At the HSE06 level, N interstitial migration in fluorite calcium difluoride (path: the lowest for long-range travel, charge -1) (remark: a rival form or path lies close; the supercell may bias an open shell's anisotropy; not checked against measurements) shows a rate of change of the diffusion barrier with equibiaxial tensile strain in the (001) plane, lowest value over orientations of -61 meV/%, a highest slope of migration energy vs. tensile biaxial strain in the (001) plane among hop orientations of -43 meV/%, a lowest (signed) strain coefficient of the migration energy among orientations, under uniaxial tension along [110] of -29 meV/% and a (∂E_m/∂ε)_max over orientations, uniaxial stress along [110], tension positive of 6 meV/%. According to DD-PBE0, interstitial O in amorphous In-Ga-Zn oxide (In:Ga:Zn = 2:3:1) (at a site where it rests at charge 0 as a peroxide ion, with O bonded to Ga at 1.97 Å, In at 2.33 Å, In at 2.57 Å, and O bonded to In at 2.28 Å, In at 2.43 Å) (remark: a learned potential made the glass; not checked against measurements, and a related check on crystals missed; a single hole may be bound too weakly; one site in one model) has an effective two-electron correlation energy (U_eff) of -0.54 eV. According to r2SCAN+rVV10, the etch step *ZnF2 + *O + HF(g) + HF(g) → *ZnF2-F + *O-H + HF(g), where F is shared with Zn and Zn (HF splitting its H-F bond over ZnF2 and O, with a second HF as the proton's relay) on fluorinated wurtzite ZnO(0001), with 5.6 bridging F per nm² (1.08 nm² cell) (remark: not checked against measurements; a barrierless path may exist; a higher saddle may lie on the way; the polar slab has an unscreened field; the saddle covers only a later part of the step) has an E_a (from the adsorbed state) of 0.38 eV and a barrier height relative to the separated reactants of -1.61 eV. At the r2SCAN+rVV10 level, the band of the symmetric Hf-Cl stretch of Cl bonded to Hf (mixed with the Zn-S stretch of SH bonded to Hf and Zn; one mode per cell) at the reacting site after the step S-H* + HfCl4 → S-HfCl3* + HCl on zinc-blende ZnS(110) with 1 ML of H2S (one per surface Zn), one-third dissociated into SH and H (1.2 nm² cell) (remark: the product may have lower forms) shows a mean length of the bonds involved in the stretch of 2.356 Å, an axial component of the bond's Cartesian interatomic force constant of 11.0 eV/Å² and a share of the assigned vibration in the band of 72 %. According to r²SCAN, Mg on Hf's site in HfC in Fm-3m has a q_Bader(Mg) of 1.70 e, a local magnetic moment on Mg of 0 μ_B, a defect relaxation volume of 0.0 Å^3 and a nearest Mg–C separation of 2.38 Å. According to PBEsol, the step running along the [1-12] direction on the (110) facet of iridium in Fm-3m, no. 225 (unreconstructed, one layer high, from the vicinal (11 9 -1) surface with terraces 11.1 Å wide) (remark: rough, as it depends on the slab's thickness; such dipoles came out smaller than the few measured ones) has a dipole moment per step-edge period μ_step (positive for a work function decrease) of -0.018 D. At the r2SCAN-D4/SMD//B3LYP-D4 level, H3PO4-mediated Ga–O bond scission in [Ga(OH)3–OSi(OH)3]⁻ (Ga silicate cluster model) in water (3 further explicit waters, etchant at 1 mol/L, a path on which the metal first binds the new group) (remark: this method missed its lab check; the metal has fewer neighbors than in many solids, so may react far more easily than its film; the metal may hold too few waters; ωB97M-V's barriers on metals are below measured ones; forms with a further bridge, which can be much lower, were left out) shows an effective activation Gibbs energy at 25 °C (maximum rise above the lowest preceding minimum, reactants included) of 36.3 kJ/mol and a lg(k/s⁻¹) per bond from Eyring theory at 25 °C and c(etchant) = 1 mol/L of 6.4. According to r2SCAN+rVV10, a substrate-free (10-11) slab of 6 cation planes cut from hexagonal La2O3 (space group P-3m1) (indexed on a 3.9 × 3.9 × 6.1 Å cell, 2×1 cell, with 3 HF taken up on each face per 55 Å² cell) (remark: not checked against measurements) has an E_surf (mean of both faces, relative to the crystal and free HF at 0 K) of -0.9 J/m2, a relative energy vs. bulk hexagonal P-3m1 phase and free HF at 0 K of -268.8 meV per cation and an adsorption energy per HF relative to the bare film (negative if favorable) of -2.776 eV.